Computed values

compound & system & theory & remark & result \\
\hline
a-Si$_{3}$N$_{4}$ slab terminated by NH$_{2}$ (4.3 nm⁻²) and NH (4.3 nm⁻²) & reaction N-H* + NiCp2 → N-Ni(C5H5)* + CpH (NiCp2 = bis(cyclopentadienyl)nickel), in-plane cell area 1.16 nm², pressure of the gas 10 Pa & transition-state theory on optB88-vdW//r²SCAN+rVV10 & not checked against measurements; its edge-sharing tetrahedra may be unusually reactive; one patch of a glass that a learned potential made; the slab has a lower form & Arrhenius activation energy for product desorption into the gas phase at 250 °C 0.91 eV; log10 of the desorption rate constant of the gaseous product in s⁻¹ at 250 °C 10.5 \\
SiOCH model surface of methylated a-SiO$_{2}$ (2.8 Si-CH$_{3}$/nm², 1.4 OH/nm²) & reaction [C7H18NO2Si]* + Ru(tmm)(CO)3 → [C7H18NO2Si]Ru(tmm)(CO)2* + CO (Ru(tmm)(CO)3 = tricarbonyl(trimethylenemethane)ruthenium) at a full inhibitor layer of (3-aminopropyl)triethoxysilane (bound by APTES + H* → SiC7H18NO2* + C2H6O; 0.7 per nm²), in-plane cell area 1.45 nm², pressure of the gas 10 Pa & transition-state theory on rev-vdW-DF2//r²SCAN+rVV10 & not checked against measurements; one patch of a glass that a learned potential made; the slab may have a lower form; with estimated vibrations & Arrhenius activation energy for product desorption into the gas phase at 250 °C 0.14 eV; log10 of the desorption rate constant of the gaseous product in s⁻¹ at 250 °C 12.6 \\
amorphous HfO2 with 6.7 F per nm² & reaction F* + HfCp(NMe2)3 → NMe2* + Hf(C5H5)F(NMe2)2 (HfCp(NMe2)3 = (cyclopentadienyl)tris(dimethylamido)hafnium), 1.19 nm² cell, gas at 10 Pa & transition-state theory on r²SCAN+rVV10 & not checked against measurements; one patch of a glass that a learned potential made; the slab has a lower form & Arrhenius activation energy for product desorption into the gas phase at 250 °C 1.32 eV; log10(A$_{des}$ / s⁻¹) for the gaseous product at 250 °C 20.3; log10 of the desorption rate constant of the gaseous product in s⁻¹ at 250 °C 7.6 \\
clean TiN(100) & reaction C4H7O2* → C3H7* + CO2 at a full inhibitor layer of butanoic acid (bound by nPrCOOH → C4H7O2* + ½ H2; 5.6 per nm²), 1.78 nm² surface unit cell & transition-state theory on r²SCAN+rVV10 & this method missed its lab check on layers' densities and losses; with estimated vibrations & Arrhenius activation energy for product desorption into the gas phase at 250 °C 0.44 eV; log10(A$_{des}$ / s⁻¹) for the gaseous product at 250 °C 16.1; log10 of the desorption rate constant of the gaseous product in s⁻¹ at 250 °C 11.9 \\
hydroxylated monoclinic ZrO2(-111), with 4.5 bridging OH per nm², carrying the product of O-H* + Ru(cymene)(chd) → O-Ru(cymene)(chd·H)* & reaction Ru(cymene)(chd·H)* + H2 → RuH(cymene)* + chd·H2, in-plane cell area 1.33 nm², pressure of the gas 10 Pa & transition-state theory on HSE06-D3(BJ)//r²SCAN+rVV10 & not checked against measurements & Arrhenius activation energy for product desorption into the gas phase at 250 °C 0.99 eV; log10 of the desorption rate constant of the gaseous product in s⁻¹ at 250 °C 8.6 \\
clean C54-TiSi$_{2}$(001) & reaction C4H10O3P* + H2O → BuPO3H2 + OH* at a full inhibitor layer of butylphosphonic acid (bound by BuPO3H2 → PC4H10O3* + H*; 3.8 per nm²), in-plane cell area 1.57 nm², pressure of the gas 10 Pa & transition-state theory on r²SCAN+rVV10 & this method missed its lab check on layers' densities and losses; the slab has a lower form & Arrhenius activation energy for product desorption into the gas phase at 250 °C 2.84 eV; log10(A$_{des}$ / s⁻¹) for the gaseous product at 250 °C 20.8; log10 of the desorption rate constant of the gaseous product in s⁻¹ at 250 °C -6.5 \\
clean (111) surface of copper & reaction C6H5S* + H2 → PhSH + H* at a full inhibitor layer of benzenethiol (bound by PhSH → C6H5S* + ½ H2; 5.4 per nm²), in-plane cell area 1.48 nm², pressure of the gas 10 Pa & transition-state theory on optB88-vdW//r²SCAN+rVV10 & r2SCAN+rVV10 missed its lab check on layers' densities and losses; may be too slow, as its settled product isn't used & Arrhenius activation energy for product desorption into the gas phase at 250 °C 0.84 eV; log10 of the desorption rate constant of the gaseous product in s⁻¹ at 250 °C 9.3 \\
amorphous WO3 with 4.1 OH per nm² (a model of tungsten's native oxide) & reaction Ru(chd)(CO)3 → Ru(chd)(CO)2* + CO (Ru(chd)(CO)3 = tricarbonyl(1,3-cyclohexadiene)ruthenium), 1.46 nm² cell, gas at 10 Pa & transition-state theory on HSE06-D3(BJ)//r²SCAN+rVV10 & not checked against measurements; one patch of a glass that a learned potential made & Arrhenius activation energy for product desorption into the gas phase at 250 °C 0.19 eV; log10 of the desorption rate constant of the gaseous product in s⁻¹ at 250 °C 11.9 \\
non-crystalline RuO$_{2}$ skin on Ru(0001) carrying 3.8 OH groups per nm² (native oxide of ruthenium, modelled) & reaction O-H* + Zr(NMe2)4 → O-Zr(NMe2)3* + HNMe2 (Zr(NMe2)4 = tetrakis(dimethylamido)zirconium), in-plane cell area 1.57 nm², pressure of the gas 10 Pa & transition-state theory on r²SCAN+rVV10 & not checked against measurements; one patch of a glass that a learned potential made & Arrhenius activation energy for product desorption into the gas phase at 250 °C 1.37 eV; log10(A$_{des}$ / s⁻¹) for the gaseous product at 250 °C 17.9; log10 of the desorption rate constant of the gaseous product in s⁻¹ at 250 °C 4.7 \\
amorphous MoO$_{3}$, OH coverage 4.1 nm⁻² (native MoOx model) & reaction O-H* + Hf(NMe2)4 → O-Hf(NMe2)3* + HNMe2 (Hf(NMe2)4 = tetrakis(dimethylamido)hafnium) at a full inhibitor layer of bis(dimethylamino)dimethylsilane (bound by SiMe2(NMe2)2 + H* → SiC4H12N* + C2H7N; 2.0 per nm²), less one molecule per cell,, in-plane cell area 1.46 nm², pressure of the gas 10 Pa & transition-state theory on optB88-vdW//r²SCAN+rVV10 & not checked against measurements; its electronic state is in doubt; one patch of a glass that a learned potential made; with estimated vibrations & Arrhenius activation energy for product desorption into the gas phase at 250 °C 1.00 eV; log10 of the desorption rate constant of the gaseous product in s⁻¹ at 250 °C 9.2 \\
bare Ru(0001) & reaction C8H10N* + H2O → PhNMe2 + OH* at a full inhibitor layer of N,N-dimethylaniline (bound by PhNMe2 → C8H10N* + ½ H2; 1.9 per nm²), 1.57 nm² cell, gas at 10 Pa & transition-state theory on rev-vdW-DF2//r²SCAN+rVV10 & r2SCAN+rVV10 missed its lab check on layers' densities and losses & Arrhenius activation energy for product desorption into the gas phase at 250 °C 1.69 eV; log10 of the desorption rate constant of the gaseous product in s⁻¹ at 250 °C 4.5 \\
a-Si$_{2}$N$_{2}$O with NH$_{2}$, OH and NH surface densities of 1.7, 3.4 and 3.4 nm⁻² & reaction N-H* + MoCl5 → N-MoCl4* + HCl, in-plane cell area 1.18 nm², pressure of the gas 10 Pa & transition-state theory on r²SCAN+rVV10 & not checked against measurements; its edge-sharing tetrahedra may be unusually reactive; one patch of a glass that a learned potential made; the adsorbed by-product has given its proton to another atom; the slab has a lower form; with estimated vibrations & Arrhenius activation energy for product desorption into the gas phase at 250 °C 0.80 eV; log10(A$_{des}$ / s⁻¹) for the gaseous product at 250 °C 13.0; log10 of the desorption rate constant of the gaseous product in s⁻¹ at 250 °C 5.4 \\
hydroxylated rutile SnO$_{2}$(110) surface, terminal OH density 4.7 nm⁻² and bridging OH density 4.7 nm⁻² & reaction Ru(tmm)(CO)3 → Ru(tmm)(CO)2* + CO (Ru(tmm)(CO)3 = tricarbonyl(trimethylenemethane)ruthenium) at a full inhibitor layer of (dimethylamino)trimethylsilane (bound by SiMe3(NMe2) + H* → SiC3H9* + C2H7N; 2.3 per nm²), less one molecule per cell,, in-plane cell area 1.29 nm², pressure of the gas 10 Pa & transition-state theory on optB88-vdW//r²SCAN+rVV10 & not checked against measurements; sensitive to the slab's thickness; with estimated vibrations & Arrhenius activation energy for product desorption into the gas phase at 250 °C 0.10 eV; log10 of the desorption rate constant of the gaseous product in s⁻¹ at 250 °C 12.2 \\
Cu2O(100) with 5.6 bridging OH per nm² (a model of copper's native oxide), carrying the product of O-H* + RuCpEt(CO)2 → O-RuEt(CO)2* + CpH & reaction RuEt(CO)2* + H2 → RuH(CO)2* + C2H6, in-plane cell area 1.43 nm², pressure of the gas 10 Pa & transition-state theory on r²SCAN+rVV10 & not checked against measurements; its electronic state is in doubt; the path was followed in a higher electronic state; the precursor's own reaction is doubtful & Arrhenius activation energy for product desorption into the gas phase at 250 °C 0.24 eV; log10(A$_{des}$ / s⁻¹) for the gaseous product at 250 °C 14.2; log10 of the desorption rate constant of the gaseous product in s⁻¹ at 250 °C 11.9 \\
(0001)-oriented 4H-SiC whose topmost Si atoms each carry one OH & reaction O-H* + Hf(MeCp)2Me(OMe) → O-Hf(MeCp)2(OMe)* + CH4 (Hf(MeCp)2Me(OMe) = methoxo(methyl)bis(methylcyclopentadienyl)hafnium), in-plane cell area 0.98 nm², pressure of the gas 10 Pa & transition-state theory on optB88-vdW//r²SCAN+rVV10 & not checked against measurements; on the hexagonally stacked one of this polytype's two terraces & Arrhenius activation energy for product desorption into the gas phase at 250 °C 0.15 eV; log10 of the desorption rate constant of the gaseous product in s⁻¹ at 250 °C 12.0 \\
W(110) surface covered by half a monolayer of oxygen on triply coordinated sites in a (2×1) pattern & reaction [C4H9S]* + MoCl5 → Cl* + [C4H9S]MoCl4 at a full inhibitor layer of butanethiol (bound by BuSH → C4H9S* + ½ H2; 5.3 per nm²), in-plane cell area 1.70 nm², pressure of the gas 10 Pa & transition-state theory on rev-vdW-DF2//r²SCAN+rVV10 & not checked against measurements; each molecule is taken to wait as the bound ion; with estimated vibrations & Arrhenius activation energy for product desorption into the gas phase at 400 °C 1.08 eV; log10 of the desorption rate constant of the gaseous product in s⁻¹ at 400 °C 11.4 \\